Compound  Case  Functional  Remark  C_Q(¹⁷O) [MHz]
amorphous Ga-Zn oxide (Ga:Zn = 5:1)  O atom (bonded to 3 Ga; 2.37 Å from the defect) at interstitial H (charge -1; as a hydroxyl; nearest metals Ga at 2.3 Å, Ga at 2.4 Å, Ga at 2.4 Å, Zn at 2.7 Å and Ga at 3.1 Å)  LAK on r²SCAN geometries  such values missed their lab check; a learned potential made the glass; metals trap two of the electrons; includes a lasting rearrangement of the glass  5.19